Computed values

Within rev-vdW-DF2, the band of the Si-O stretch of OH bonded to Si (mixed with the motion of the slab's own bonds; bend of OH bonded to Si; the higher in wavenumber of 2 such; 4 modes per cell) at the reacting site after the step Zn-O-H* + HfCl4 → Zn-O-HfCl3* + HCl (earlier: ZnMe2 binds at O-H and loses Me as CH4, then H2O replaces the grafted group's Me with OH, releasing CH4) on α-cristobalite SiO2(101) surface with 4.9 single silanol groups per nm² (1.6 nm² cell) (remark: not checked against measurements; the product may have lower forms) is found to have an infrared intensity I_⊥ (per cell, field perpendicular to the surface plane) of 44 km/mol.

A defect pair of Hf-site Zr and O-site F (Zr_Hf–F_O) in ferroelectric orthorhombic HfO2 (in its lowest form at each charge) was studied in HSE06 (remark: not checked against measurements), where its ΔE_f (q = +1, E_F = E_VBM) at a hydrostatic volume change ΔV/V_0 = -1.5% equals 17 meV, its ΔE_f (q = +1, E_F = E_VBM) at a hydrostatic volume change ΔV/V_0 = +1.5% equals -24 meV, its formation enthalpy change of the defect in charge state +1 with -2% equibiaxial strain in the (001) plane, Fermi energy at the valence-band edge equals 52 meV, its formation enthalpy change of the defect in charge state +1 with +2% equibiaxial strain in the (001) plane, Fermi energy at the valence-band edge equals -53 meV, its formation energy relative to the unstrained crystal at -1% strain under [100] uniaxial stress, charge +1, Fermi energy at the valence band edge equals 26 meV and its formation energy relative to the unstrained crystal at +1% strain under [100] uniaxial stress, charge +1, Fermi energy at the valence band edge equals -26 meV.